Simulation summary

Formula; Space group; Functional; Result
C11H15BINO4; P2_1; r2SCAN+rVV10; "absolute value of the nuclear quadrupole coupling constant of nitrogen 1.11 MHz; highest-frequency N NQR line 1.07 MHz; principal component of the electric field gradient at the iodine site 107 ×10²¹ V/m²; asymmetry parameter of the electric field gradient at I 0.11; absolute value of the nuclear quadrupole coupling constant of iodine 1782 MHz; highest-frequency I NQR line 533 MHz"
AlRu3Sc4; P4/mmm; DFT-r2SCAN; "R(450 nm) 44 %; R(550 nm) 48 %; R(633 nm) 49 %; R(650 nm) 50 %"
Ga2IrRh4Ni; P4/mmm; DFT-r2SCAN; ΔE_f -0.31 eV per atom
Cu3MgSc2; P-3m1; DFT-r2SCAN; "⟨q_Bader⟩(Sc) 1.50 e; ⟨q_Bader⟩(Mg) 1.53 e; ⟨q_Bader⟩(Cu) -1.51 e"
Al3AuMg3Ge2; P-62m; DFT-r2SCAN; Fermi-level DOS including spin-orbit effects 0.20 per eV per atom
GaNiV2; Immm; DFT-r2SCAN; largest on-site spin moment (sphere-integrated) 1.15 Bohr magnetons
PdThLiGe2; I-4m2; DFT-r2SCAN; "unscreened intraband plasma energy 3.70 eV; minimum principal-axis bare plasma energy ħω_p,min 3.43 eV; lowest bulk plasmon energy 15.60 eV; total solar absorptance of an opaque surface 49 %; light transmittance τ_v of a 10 nm layer 27 %; hyperbolic spectral bandwidth Δ(ħω) 0.00 eV"
PaAlMg2S6; R3; r2SCAN shifted to the HSE06 gap; "n_⊥c (λ = 589 nm) 2.67; refractive index along the c axis at 589 nm 2.69"
TlH5P2O8; C2/c; r2SCAN shifted to the HSE06 gap; "energy at which direct absorption first reaches 1 per micrometre 6.68 eV; computed absorption onset energy minus bandgap 0.03 eV; energy at which direct absorption first reaches 10 per micrometre 6.91 eV; direct contribution to the absorption coefficient at 589 nm 0.00 per μm; ideal solar cell efficiency η (thickness L = 0.5 μm, direct absorption) 0.0 %"
Ir2RuYB; P4/mmm; DFT-r2SCAN; "ε_2^inter(3 eV) 25; ε_2^inter(5 eV) 13"
KRbGeSeS2; C2/m; r2SCAN+rVV10; "⟨q_Bader⟩(Rb) 0.82 e; ⟨q_Bader⟩(K) 0.83 e; ⟨q_Bader⟩(Ge) 1.31 e; ⟨q_Bader⟩(Se) -0.97 e; ⟨q_Bader⟩(S) -1.00 e"
C8H9F8N4NiP; P4/nmm; r2SCAN+rVV10; "conduction-band effective mass parallel to the ab plane 3.3 m_0; electron effective mass along c 19 m_0"